Compound, Symmetry, Case, Method, CBM deformation potential E_def [eV]
Mg1 Se2 Zn1, "P-4m2, no. 115", -, "strained cells' levels (r²SCAN, without spin-orbit coupling)", 4.3
La1 Rb1 S4, "P4/nbm, no. 125", -, "strained cells' levels (r²SCAN, without spin-orbit coupling)", 0.9
In2 P1 Sb1, "I-42d, no. 122", -, "strained cells' levels (r²SCAN, without spin-orbit coupling)", 7.2
kesterite-type Cu2ZnSiTe4, -, "temperature: 600, bands: hse06, carriers: electrons, doping: 19", "strained cells' levels (r²SCAN, without spin-orbit coupling)", 3.8
Hg1 Mg1 Te2, "I-42d, no. 122", "temperature: 900, bands: hse06, carriers: electrons, doping: 19", "strained cells' levels (r²SCAN, without spin-orbit coupling)", 4.3
As1 Au1 S1, "Pca2_1, no. 29", -, "strained cells' levels (r²SCAN, without spin-orbit coupling)", 2.2
CuZn2AlS4, I-42m, -, "strained cells' levels (r²SCAN, without spin-orbit coupling)", 6.6